Compound; Symmetry; System; Functional; Remark; Result
α-cristobalite SiO2(101) with 4.9 Cl per nm²; -; etch step (*O)3SiCl + HCl(g) → (*O)2SiCl2 + *OH (HCl breaking the Si-O back bond), 1.63 nm² cell; r2SCAN+rVV10; charges from the smooth valence density; "overall Bader (AIM) charge on the atoms of gas-phase origin at the TS geometry -0.04 e; total Bader charge Q of the gas-derived atoms in the adsorbed-product structure -0.07 e"
an O vacancy with added H near the interface of amorphous Al2O3 on ZnO(11-20); -; 0.5 Å into the ZnO from interface 1; HISS; "one site in one model; not checked against measurements"; "binding energy of H relative to a free H atom (positive if bound), charge state +1 before and after binding 3.64 eV; hydrogen binding energy referenced to the isolated atom in the n-type limit (Fermi energy at the CBM of ZnO, positive if favorable) 2.76 eV"
rutile germanium(IV) oxide; -; Ca hopping between interstitial positions, path: the lowest for long-range travel along one line, charge +2; HSE06; "a rival form or path lies close; not checked against measurements"; "lowest principal component of the activation elastic dipole tensor, transition state minus the orientation average of the ground state (positive if the crystal expands) -21.7 eV; ΔP2 (ΔP1 ≤ ΔP2 ≤ ΔP3), principal values of the saddle-point elastic dipole minus the orientation-averaged ground-state dipole, positive = expansive 3.2 eV; largest principal value of the saddle-point elastic dipole tensor relative to the orientationally averaged ground-state dipole tensor (positive for lattice expansion) 14.3 eV"
gas-phase ion-pair formation e⁻ + TaCl3(NMe2) → TaCl2(NMe2)⁺ + Cl⁻ + e⁻; -; -; CCSD(T)//ωB97X-D3(BJ); not checked against measurements; thermochemical threshold at 0 K 7.47 eV
cubic cobalt metal (Co); Fm-3m, no. 225; open [11-2] step on the (111) surface, non-reconstructed (132) vicinal slab, 1 ML step height, 4.9 Å terrace width; RPBE on rescaled PBEsol geometries; such dipoles came out smaller than the few measured ones; step-induced dipole moment μ per edge repeat (μ > 0 lowers the work function) 0.394 D
Si-Si bond-breaking attack of HF2⁻(aq) on the Si(SiH3)F2-SiH3 cluster model of silicon; -; 1 M etchant, 4 more waters treated explicitly, associative channel; PBE0-D3(BJ)/SMD//B3LYP-D4; "this method missed its lab check; no saddle was found, so a constrained structure stands in for it"; G_rel of the 1st TS (forming Si–F bond, 25 °C, zero at separated reactants) 36.9 kJ mol⁻¹
tetragonal AlTiN2; I4_1/amd, no. 141; P hopping between interstitial positions, P displacing N from its lattice site at rest, top saddle point for migration within (001), 2 N + 1 Al neighbours, Al host atoms off their ideal sites; r²SCAN; -; "q_Bader(P) 0.47 e; V_Bader(P) 10.8 Å^3"
bare RuO2(110); -; ordered monolayer of the amine C18H39N (R-NH2 → RNH2*, R = octadecyl), 2.55 molecules per nm², 1 per cell; rev-vdW-DF2; "this kind of calculation missed its lab check; r2SCAN+rVV10's magnetism here may be an artefact; such changes were mostly too negative; without spin, though the layer may be magnetic"; overlayer-induced change in work function ΔW -1.78 eV
elemental silicon (Si); -; Mg interstitial, charge +1, spin 1/2, about Td symmetry, nucleus: Si with 4 Si at 2.34 to 2.35 Å, 4.84 Å from the atom with the most spin, mean of 4 alike; PBEsol on HSE06 geometries; "probably depends on the cell's size; sensitive to the k-mesh; the isotropic part lacks core polarization"; "isotropic HFCC of ²⁹Si -55.7 MHz; anisotropic HF interaction constant b for ²⁹Si (defined by A∥ = a + 2b) -1.76 MHz"
gaseous Hf(N(CH3)2)4; -; 10 Pa in 100 Pa of N2; unimolecular rate theory on r2SCAN-D4//PBE0-D3(BJ); the same calculation in ωB97M-V missed its lab check on main-group rates; log10(k_tot/s⁻¹) for one-step unimolecular decomposition at 400 °C -0.6
rhombohedral diantimony tritelluride; -; K interstitial; DD-RSH-CAM; "a lower state may be missing; this method missed its lab check"; "highest stable charge state 1 e; lowest thermodynamically stable charge state 0.00 e"
RhAl; Pm-3m; Nb migration by the vacancy mechanism, on Rh's site, paired with a vacancy of Rh; r²SCAN; "this method missed its lab check; an upper bound"; diffusion activation energy at constant vacancy concentration 3.54 eV
α-Ga2O3 (R-3c) with 1.56 % of the Ga atoms substituted by W, i.e. 6.5×10²⁰ W per cm³; -; neutral dopants in a periodic supercell, undoped r2SCAN lattice parameters, without SOC; TASK on r2SCAN geometries; not checked against measurements; "CB group velocity divided by that of the pristine host, corrected for supercell folding and taken at the level one electron per impurity atom would reach 0.99; retained spectral weight (unfolded conduction band, at the level for 1 electron/dopant) 99 %; relative W weight in conduction-band states at the one-electron-per-dopant filling level 0.3 %; percentage contribution of the replaced atom to the undoped conduction band, at the level it would fill to if each dopant gave one electron 0.9 %"
In–O bond cleavage by H3PO4 in the indium silicate cluster model In(OH)2(H2O)-OSi(OH)3 in aqueous solution; -; 3 additional explicit water molecules, 1 M etchant, pathway in which the metal first binds the incoming group; ωB97M-V/SMD//B3LYP-D4; "this method missed its lab check; includes the metal's uptake of water; the metal may hold too few waters; forms with a further bridge, which can be much lower, were left out"; "electronic complexation energy (reactant complex minus separated reactants) -150.6 kJ mol⁻¹; Eel(TS1, In-O formation) − Eel(separated reactants) -135.5 kJ mol⁻¹; ΔE_elec of Int1 (incoming non-aqua ligand coordinated to the metal, bond not yet cleaved) relative to infinitely separated reactants -179.2 kJ mol⁻¹; TS2 electronic energy (2 × H transfer, vs. free reactants) -137.9 kJ mol⁻¹; electronic energy of the second intermediate (bond intact, new non-water ligand on the metal) relative to separated reactants -161.0 kJ mol⁻¹; third-step (In–O bond scission) transition-state electronic energy relative to the reactants at infinite separation -125.4 kJ mol⁻¹"
bare TiN(100); -; "surface Ti atom (bonded to 5 N, and to C of the adsorbate; level with the adsorbate-free surface's top heavy atom; one of 2 alike) beside reacted NiCp2 (split into C5H5Ni (on N) and C5H5 (on Ti)), coverage 0.86 per nm²"; PBEsol ΔSCF on r2SCAN+rVV10 geometries; "its lab check passed, but had no case like this; other products may be lower"; Ti 2p3/2 BE shift from the substrate signal 0.17 eV
aluminium nitride (AlN); -; Cr incorporated on the Al sublattice, net magnetization 2 μB (q = +1), 3 μB (q = 0); r²SCAN; "from an extrapolated curve; such barriers missed their lab check, and real ones can be far lower"; classical electron capture barrier at charge +1 from the configuration coordinate diagram 1.11 eV